When the first transition state in the aqueous cleavage of the Si-O bond of Si(OH)-O at a corner of the cube Si8O12, whose other corners bear H (a cluster model of SiO2) by HF (3 further explicit waters, etchant at 1 mol/L, associative path; at this point: Si-F forms and H transfer) is calculated with B3LYP-D4/C-PCM, the d(Si–O) for the bond to the leaving group is 1.704 Å, the imaginary frequency (absolute value) is 203 1/cm, the d(Si–F) of the forming bond is 1.904 Å and the angle between the forming bond and the leaving-group bond is 177 deg. We ran r2SCAN ΔSCF on r2SCAN+rVV10 geometries on a C atom (bonded to 3 H and Si; one of 3 alike) of intact adsorbed trimethyl(pyrrolidino)silane on Ru(0001) surface with a 1/4 ML p(2×2) oxygen adlayer in hcp hollow sites (at a coverage of 0.99/nm²) (remark: not checked against measurements; the hole is probably overscreened in this small cell; a charge-transfer final state, so the main line may lie higher) and found that its core-level C 1s binding-energy shift (relative to C bonded to 3 H and Si in gaseous SiMe3(NC4H8), after adding the adsorbate-free surface's work function) is 0.35 eV. When Si nitride Si-N scission by HF (SiF₃-N(SiH₃)₂ cluster, aqueous phase) (associative attack at 1 molar etchant, with 2 more water molecules included explicitly) is calculated with r2SCAN-D4/SMD//B3LYP-D4 (remark: this method missed its lab check; the change with temperature is unreliable; ωB97M-V's Si-N barriers are far below those from measured etch rates), the log10 of the Eyring rate constant per bond (s⁻¹) at 80 °C and 1 M etchant is 7.5. We ran LAK + Landauer transport on Ag at the Σ3 CSL twist boundary on the (110) plane of bcc Mo (on Mo sites, solute coverage 4.75 atoms/nm²) (remark: the same calculation in r2SCAN missed its lab check on pure metals' clean boundaries; may not be converged) and found that its RA_doped − RA_clean is 0.314 fΩ m², its resistance-area product is 1.11 fΩ m², its mean reflection coefficient for electrons is 55.2 % and its area-normalized Landauer conductance is 0.4986 ×10¹⁵ S/m². When the reaction Hf(MeCp)* → Hf* + (MeCp)* on Si-terminated HfSi(210) (axes b < c < a) is calculated with rev-vdW-DF2 (remark: this method puts whole depositions too far uphill), the energy change of the surface reaction, each species adsorbed on its own is 1.47 eV. When an ordered monolayer of the alkene C10H20 (Ge-H* + R-CH=CH2 → Ge-CH2CH2R*, R = octyl) on Ge(111) surface whose outermost atoms are each bonded to one terminal H (Γ = 3.61 molecules nm⁻², 1/cell) is calculated with optB88-vdW on rev-vdW-DF2 geometries (remark: this kind of calculation missed its lab check; such changes were mostly too negative), the change in work function after coating, taken as the vacuum-level step with band bending neglected is -0.72 eV. When a Ga atom (in C4H10Ga; bonded to 2 C, and to 2 Cl of the surface) of reacted GaEt3 (split into C4H10ClGa (with Cl from the slab, on Cl) and C2H5 (on Ge)) on Si0.5Ge0.5(100)-(2×1), with one Cl on each dimer atom (coverage 0.82 per nm²) is calculated with HSE06 ΔSCF on r2SCAN+rVV10 geometries (remark: its lab check passed, but had no case like this; one random arrangement of the alloy; its calibration, in a metal, may not carry over; other products may be lower), the Ga 2p3/2 core-level binding energy (CLBE, from the surface's pre-adsorption vacuum level, aligned to one measured peak) is 1122.87 eV. We ran harmonic transition-state theory on rev-vdW-DF2 on the reaction SiH3N(CH3)2* → N(CH3)2* + SiH3* on Si-terminated NbSi2(10-12) precovered with 3.9 N(CH3)2 per nm² (A = 1.53 nm²) (remark: this method missed its lab check on clean surfaces' barriers; the layer rearranges into a higher form than its reference, and a lower one may exist; the barrier may be far too high, as the top wasn't joined to the reactant; a lower path, on which other bonds change too, may exist; no saddle, as the path falls straight to the products; may be too fast, as any rise to the separated fragments isn't counted) and found that its log10 of the reactive sticking coefficient at 300 °C, neglecting site blocking by the layer is -13.5. When planar-constrained hexagonal h-ZnO with 8.33% of the cations replaced by Ca (epitaxially strained to the (0001) plane of the wurtzite phase at -2% biaxial strain, single Zn₄₄Ca₄O₄₈ SQS) is calculated with r²SCAN (remark: not checked against measurements), the energy referenced to the wurtzite film is 305.4 meV per formula unit. When the H₂O₂-induced oxidation in water of the Si–Ge linkage in a SiH₂(GeH₃)–GeH₃ cluster representing SiGe (microsolvated by 2 additional H2O, c(etchant) = 1 mol/L, oxidation in multiple steps) is calculated with LC-ωPBE-D3(BJ)/SMD//B3LYP-D4 (remark: this method missed its lab check; ωB97M-V's barriers for Ge and SiGe are far above those from measured etch rates), the ΔG‡ at 25 °C (maximum rise in G from the reactants or any prior minimum) is 149.6 kJ/mol and the log10 of the Eyring rate constant per bond (s⁻¹) at 25 °C and 1 M etchant is -13.4. We ran binary-encounter-Bethe (BEB) theory on G0W0 levels//ωB97X-D3(BJ) on gaseous RuCl(NH2) (name: amidochlororuthenium) (remark: not checked against measurements) and found that its peak electron-impact total ionization cross section (TICS) is 12.6 Å² and its energy of the electron-impact ionisation cross-section maximum is 72 eV. We ran HSE06 on a defect pair of C replacing B and C replacing B in h-boron nitride (space group P6₃/mmc, #194) (at the measured lattice, charge +1, spin 1/2, about C2v symmetry, nucleus: B with 3 N at 1.43 to 1.46 Å, 2.46 Å from the atom with the most spin) and found that its nuclear quadrupole coupling constant of ¹¹B is 3.59 MHz, its EFG asymmetry parameter η is 0.27, its net spin within the atom's Voronoi cell is 0.003 electrons, its spin-up minus spin-down s occupation in the atom's PAW sphere is -0.001 electrons and its p contribution to the site's PAW-sphere spin magnetisation is -0.003 electrons.